With r²SCAN, we obtain for In6WO12 [R-3, #148] (shear strain of +3.6% between the [1-100] and [0001] directions) an average nearest-neighbor distance ⟨d_NN⟩ of 2.024 Å, a shortest W–neighbor distance in the first coordination shell of 1.924 Å and a first-shell W bond distance (max.) of 1.944 Å.

With rVV10, we obtain for TaNbS4 [R3m] a K_0 of 52 GPa.

With SG4, we obtain for HfTa2C [Cmmm, #65] an average volume per atom of 16 Å³/atom.

Calculations on CuNCO [P21/m, #11] with rev-vdW-DF2 yield an average volume per atom of 14 Å³/atom.

Calculations on B1 NbC (shear strain of +1.12% between the [110] and [001] directions) with GGA-PBEsol yield an E_strained − E_unstrained of 0.694 meV/atom and a shearing stress (τ) of 1.916 GPa.

Calculations on Pd2NiSn [P4/nmm, #129] with HSE yield a calculated energy gap of 0.0 eV.

Calculations on Mg4Hg2S5Se [P3m1, #156] with GGA-PBEsol yield a hole conductivity effective mass (directional harmonic mean) of 0.218 mₑ.

With PBEsol+DMFT, we obtain for Cr2GaN [R3m] a largest screened d-shell local moment in the paramagnetic phase of 2.136 μB and a largest instantaneous d-electron local moment of 2.780 μB.

Calculations on TiSHCl [R3m, #160] with mTASK yield a hole conductivity effective mass (directional harmonic mean) of 1.057 mₑ.

With r²SCAN+rVV10, we obtain for Pt2NiCuAl6 [P3m1, #156] (lattice fixed to that of Pt2NiAgAl6) a calculated energy gap of 0.0 eV.

Calculations on rock-salt SnS [Fm-3m, #225] with r²SCAN yield a K_0 of 58 GPa. In experiments on SnS (gamma), the bulk modulus is 86 GPa.

With r²SCAN, we obtain for ScMn2Al4 [I4/mmm, #139] a polycrystalline shear wave velocity of 4.311 km/s and a Debye temperature (elastic) of 566.4 K.